Calculated properties

PBEsol at r2SCAN's lattice predicts that P_In–Se_P in zinc-blende indium(III) phosphide in F4̄3m (charge state +1, C_3v symmetry) has an interatomic distance d_P–P from the defect P, averaged over 3 adjacent P atoms (single-k-point calculation, 64-site supercell) of 2.282 Å.